When a Ga atom (bonded to 4 O; 3.91 Å from the defect) at an O vacancy holding one H (charge -1; as H on metal; the missing O was bonded to 1 In and 2 Ga; nearest metals Ga at 1.6 Å, In at 1.6 Å, Ga at 2.2 Å, In at 3.1 Å and Ga at 3.6 Å) in a-InGaZnO4 (cooling rate 3 K/ps) is calculated with r2SCAN meta-GGA (remark: such values missed their lab check; a learned potential made the glass; metals trap two of the electrons, and in HSE06 such forms are almost never as stable as charge +1), the quadrupole coupling C_Q of ⁷¹Ga is 26.1 MHz and the field-gradient asymmetry η is 0.28.
We ran LAK on r²SCAN geometries on a Ga atom (bonded to 4 O at 1.82 to 1.88 Å) in amorphous indium gallium zinc oxide with an atomic ratio of In:Ga:Zn = 2:2:1 (melt-quench model no. 7, without defects) (remark: such values missed their lab check; a learned potential made the glass) and found that its quadrupole coupling C_Q of ⁷¹Ga is 16.3 MHz.
We ran LAK on r²SCAN geometries on a Ga atom (bonded to 5 O at 1.86 to 1.97 Å) in Ga2O3 (amorphous) (melt-quench model no. 3, without defects) (remark: such values missed their lab check; a learned potential made the glass) and found that its quadrupole coupling C_Q of ⁷¹Ga is 15.4 MHz.
We ran LAK on r²SCAN geometries on a Ga atom (bonded to 4 O; 2.46 Å from the defect) at an O vacancy (charge +2; the missing O was bonded to 2 In and 1 Ga; nearest metals In at 2.2 Å, Ga at 2.5 Å, In at 2.5 Å, Zn at 3.4 Å and In at 3.9 Å) in amorphous indium gallium zinc oxide with an atomic ratio of In:Ga:Zn = 1:1:2 (remark: such values missed their lab check; a learned potential made the glass; includes a lasting rearrangement of the glass) and found that its quadrupole coupling C_Q of ⁷¹Ga is -21.6 MHz.
When a Ga atom (bonded to 4 O; 3.86 Å from the defect) at an O vacancy (charge 0; the missing O was bonded to 3 Ga; nearest metals Ga at 1.5 Å, Ga at 1.6 Å, Ga at 2.2 Å, Ga at 3.5 Å and Ga at 3.9 Å) in amorphous In-Ga oxide (In:Ga = 1:5) is calculated with HSE06 on r²SCAN geometries (remark: such values missed their lab check; a learned potential made the glass), the quadrupole coupling C_Q of ⁷¹Ga is -11.5 MHz.